Computed values

According to r2SCAN+rVV10, the band of the Hf-O stretch of O bonded to Hf and two W (mixed with the W-O stretch of O bonded to Hf and two W; one mode per cell) at the reacting site after the step HfCl4 → HfCl3* + Cl* on (2×1)-O on W(110), 0.5 ML, threefold hollow adsorption (1.1 nm² supercell) (remark: the product may have lower forms) has an avg. bond length (stretching bonds) of 1.974 Å, a longitudinal interatomic force constant (Cartesian IFC) of the bond of 13.2 eV/Å² and a contribution of the assigned motion to the band of 56 %.
At the DFT-r2SCAN level, a Zn atom (bonded to 4 O; 3.84 Å from the defect) at an O vacancy with one H 2.0 Å away (charge -1; as H on metal; the missing O was bonded to 1 In and 2 Ga; the metals nearest to the vacant site are Ga at 1.5 Å, In at 1.6 Å, Ga at 2.3 Å, Ga at 3.3 Å and Zn at 3.6 Å) in a-InGaZnO (In:Ga:Zn = 1:4:1) (remark: such values missed their lab check; a learned potential made the glass; metals trap two of the electrons, and in HSE06 such forms are almost never as stable as charge +1) shows a ⁶⁷Zn NQCC (C_Q) of 29.3 MHz and an EFG tensor asymmetry of 0.73.
At the rev-vdW-DF2 level, HI on the (0001) surface of ruthenium precovered with 6.9 CH3 species per nm² (1.02 nm² surface supercell) (remark: this method missed its lab check on clean surfaces) shows an adsorption energy (negative values indicate binding) of -0.23 eV.
According to HISS, La on Si's site near the interface of SiO2 on Si(001) (model 3) (2.0 Å into the amorphous SiO2 from interface 2, at a site bonded to 4 O, Fermi level at the VBM of Si, against double hcp La and Si) (remark: one site in one model; a hybrid's energy for a metal is a doubtful reference; not checked against measurements) has an E^f (q = -1) of 0.97 eV.
At the DFT-PBEsol level, O at a vacancy of Cu near Cu on Al's site in Cu3Al in Pmmn, no. 59 (cell chosen so that a < b) (remark: not checked against measurements) shows a formation energy relative to that of interstitial O next to a vacancy of Al of -0.72 eV.
According to r2SCAN-D4//ωB97X-D3(BJ), gaseous Ni(EtCp)(SiH3) (remark: the singlet is spin-contaminated, so the true gap may be twice this) has a singlet–triplet splitting E(S) − E(T) of 23.1 kJ mol⁻¹.
At the LAK ΔSCF on r2SCAN geometries level, amorphous Ga-Zn oxide (Ga:Zn = 5:1) (defect-free, quenched sample 6) (remark: such values missed their lab check; a learned potential made the glass) shows a shift of the average ΔBE (O 1s − Ga 2p) from its value in crystalline β-Ga2O3 of -0.13 eV and a Δ[E_B(O 1s) − E_B(Zn 2p)] (mean binding energies, relative to crystalline ZnO) of 0.13 eV.
According to DFT-HSE06, a Si vacancy with added H near the interface of pseudomorphic Si0.75Ge0.25 on Si(001) (3.4 Å from interface 1 on the Si side) (remark: one site in one model; a nearby site is lower; a lower state of another sort isn't counted; not checked against measurements) has an energy of reaction for passivation, with the atomic chemical potential fixed by H2 molecules and E_F at the centre of the Si0.75Ge0.25 band gap (negative if energy is released) of -0.80 eV.